| formula | symmetry | functional | calculated gap between filled and empty levels [eV] |
|---|---|---|---|
| CuF3 | R-3c | hybrid DFT (HSE06) | 0.000 |